Computed values

According to r2SCAN with HSE06 band edges, a Mg(Al) center in ferroelectric barium aluminate (Wyckoff 2b, x = 1/3, y = 2/3, z = 0.8, at the chemical potential limit most favourable to the defect) has a defect formation energy ΔH_D,q (q = +1, E_F = E_V) of 1.67 eV, a defect formation energy ΔH_D,q (q = 0, E_F = E_V) of 1.80 eV and a defect formation energy ΔH_D,q (q = -1, E_F = E_V) of 3.39 eV.
According to r2SCAN, the (10-10) surface of Pr3WO6(BO3) (P63) (ending in 2 O over O) (remark: 4f levels left out) has an energy of occupied surface states above the valence band maximum of 0.93 eV and a mean of the two principal surface stresses (tension positive) of 0.4 N/m.
According to r2SCAN+rVV10 with HSE06 band edges, a Se(i) center in orthorhombic Cd4Te3Se (Pmm2) (at the allowed chemical potentials that minimize its formation energy) has a defect formation energy ΔH_D,q (q = +2, E_F = E_V) of 1.41 eV, a defect formation energy ΔH_D,q (q = +1, E_F = E_V) of 1.40 eV, a defect formation energy ΔH_D,q (q = 0, E_F = E_V) of 1.43 eV, a defect formation energy ΔH_D,q (q = -1, E_F = E_V) of 3.67 eV and a defect formation energy ΔH_D,q (q = -2, E_F = E_V) of 4.96 eV.
At the r2SCAN level, the (01-18) surface of Zr3NbC4 (R-3m) (ending in Zr3NbC4 over Zr3NbC4) shows a displacement of surface zirconium atoms away from the middle of the slab of -0.06 angstrom and a displacement of surface niobium atoms away from the middle of the slab of -0.25 angstrom.
At the HSE06 level, monoclinic In3SbS6 (101) (P21/m) (terminated by a half-occupied layer of Sb, with 3 S beneath, from the bulk band edges) shows an E_vac − E_VBM of 6.07 eV.
At the DD-RSH-CAM level, a Mg(Al) center in kyanite (Al2SiO5) (Wyck. 2i, x/a = 0.45, y/b = 0.7, z/c = 0.7) (remark: further charges may be stable) shows an E_ZPL (electron capture, initial charge 0) of 7.74 eV, a Franck-Condon shift d_FC for capture of an electron by a center of charge 0 of 1.80 eV, a mean phonon energy ħω for electron capture at q = 0 of 84 meV, a lower bound on the Huang–Rhys factor S for electron capture in charge state 0 of 21.5, a classical barrier for nonradiative electron capture in the 0 charge state of 4.88 eV and a luminescence peak if a centre of charge 0 captures an electron radiatively of 5.93 eV.
According to r2SCAN, hexagonal intermetallic Y8CuAl3 (10-11) (P63mc) (Y-terminated, with 2 Al beneath and, on the other side, Cu-terminated, with Y3Al beneath) has a mean E_surf of 1.21 J/m² and an isotropic part of the mean tensile surface stress of 0.9 N/m.
At the r2SCAN+rVV10 with HSE06 band edges level, Eu on Cu's site in CuGa3As2Te2 (P-4m2) (in the growth that favours it most) (remark: further charges may be stable) shows a defect formation energy ΔH_D,q (q = +2, E_F = E_V) of 2.23 eV and a defect formation energy ΔH_D,q (q = +1, E_F = E_V) of 1.88 eV.